At the DFT-r2SCAN level, La₂InSi₂ (P4/mbm, tetragonal) shows a color coordinate L* of 79, a colour parameter a* of -2, a CIELAB b* (+ yellow, − blue) of 6 and a chroma (C*ab) of 6.

At the DFT-r2SCAN level, YAg₆Zn₆ (Immm, orthorhombic) shows a color coordinate L* of 88, a colour parameter a* of -2, a CIELAB b* (+ yellow, − blue) of 11 and a chroma (C*ab) of 11.

At the r²SCAN+rVV10 level, La6Sb2PSe3 (C2/m) shows a color coordinate L* of 60, a colour parameter a* of -4, a CIELAB b* (+ yellow, − blue) of -2 and a chroma (C*ab) of 4.

According to DFT-r2SCAN, Li2Ca3Al (P-3m1) has a color coordinate L* of 73, a colour parameter a* of 4, a CIELAB b* (+ yellow, − blue) of -4 and a chroma (C*ab) of 5.

At the DFT-r2SCAN level, CaLaGaGe (Amm2, orthorhombic) shows a color coordinate L* of 72, a colour parameter a* of 0.00, a CIELAB b* (+ yellow, − blue) of -6 and a chroma (C*ab) of 6.

According to DFT-r2SCAN, Ca₂NiIn₈ (P4/mmm, tetragonal) has a color coordinate L* of 89, a colour parameter a* of -1, a CIELAB b* (+ yellow, − blue) of 2 and a chroma (C*ab) of 2.

At the DFT-r2SCAN level, Sc₂Zn₁₆Al (R3m, rhombohedral) shows a color coordinate L* of 82, a colour parameter a* of 1, a CIELAB b* (+ yellow, − blue) of -4 and a chroma (C*ab) of 4.

At the r²SCAN+rVV10 level, RhBi₃ (Pnma, orthorhombic) shows a color coordinate L* of 80, a colour parameter a* of -1, a CIELAB b* (+ yellow, − blue) of 1 and a chroma (C*ab) of 1.

At the DFT-r2SCAN level, CaRhGe₃ (Cmmm, orthorhombic) shows a color coordinate L* of 70, a colour parameter a* of 5, a CIELAB b* (+ yellow, − blue) of -2 and a chroma (C*ab) of 5.

At the DFT-r2SCAN level, Sc3Ru2Ag (P4/mmm) shows a color coordinate L* of 72, a colour parameter a* of 5, a CIELAB b* (+ yellow, − blue) of 0.00 and a chroma (C*ab) of 5.

At the DFT-r2SCAN level, ScNb₂Ge₂ (P4/mbm, tetragonal) shows a color coordinate L* of 77, a colour parameter a* of -1, a CIELAB b* (+ yellow, − blue) of 2 and a chroma (C*ab) of 2.

According to DFT-r2SCAN, Pd2Au4Bi3 (C2/m) has a color coordinate L* of 81, a colour parameter a* of -1, a CIELAB b* (+ yellow, − blue) of -2 and a chroma (C*ab) of 2.

At the DFT-r2SCAN level, Fe₄Ni₅ (I4/mmm, tetragonal) shows a color coordinate L* of 83, a colour parameter a* of -1, a CIELAB b* (+ yellow, − blue) of -2 and a chroma (C*ab) of 2.

At the DFT-r2SCAN level, Y₂Ir₂In (C2/c, monoclinic) shows a color coordinate L* of 75, a colour parameter a* of 0.00, a CIELAB b* (+ yellow, − blue) of 1 and a chroma (C*ab) of 1.

At the DFT-r2SCAN level, Ca4Au5Si2 (P2/m) shows a color coordinate L* of 78, a colour parameter a* of -1, a CIELAB b* (+ yellow, − blue) of 8 and a chroma (C*ab) of 8.

At the DFT-r2SCAN level, Ti₄PSe₅ (C2/m, monoclinic) shows a color coordinate L* of 69, a colour parameter a* of 0.00, a CIELAB b* (+ yellow, − blue) of 10 and a chroma (C*ab) of 10.

At the DFT-r2SCAN level, Nb₅MoRu₂ (I4/mmm, tetragonal) shows a color coordinate L* of 86, a colour parameter a* of -2, a CIELAB b* (+ yellow, − blue) of 5 and a chroma (C*ab) of 6.

According to r²SCAN+rVV10, Y5ZrBi6 (C2/m) has a color coordinate L* of 72, a colour parameter a* of 1, a CIELAB b* (+ yellow, − blue) of 0.00 and a chroma (C*ab) of 1.

At the DFT-r2SCAN level, Pd4Pt4In (I4/mmm) shows a color coordinate L* of 86, a colour parameter a* of 1, a CIELAB b* (+ yellow, − blue) of 3 and a chroma (C*ab) of 4.

At the DFT-r2SCAN level, Ca₃Cu₂Ga₉ (Immm, orthorhombic) shows a color coordinate L* of 83, a colour parameter a* of 1, a CIELAB b* (+ yellow, − blue) of 1 and a chroma (C*ab) of 1.

At the DFT-r2SCAN level, BaAg₂Ga₃ (Cmcm, orthorhombic) shows a color coordinate L* of 83, a colour parameter a* of 0.00, a CIELAB b* (+ yellow, − blue) of 1 and a chroma (C*ab) of 1.

At the DFT-r2SCAN level, ScPdAgZn (F-43m) shows a color coordinate L* of 67, a colour parameter a* of 16, a CIELAB b* (+ yellow, − blue) of 4 and a chroma (C*ab) of 17.

At the DFT-r2SCAN level, SrLa₂Ni₂ (P4/mbm, tetragonal) shows a color coordinate L* of 80, a colour parameter a* of 0.00, a CIELAB b* (+ yellow, − blue) of 3 and a chroma (C*ab) of 3.

At the DFT-r2SCAN level, Ca₂MgAl (P4/mmm, tetragonal) shows a color coordinate L* of 82, a colour parameter a* of 2, a CIELAB b* (+ yellow, − blue) of 3 and a chroma (C*ab) of 3.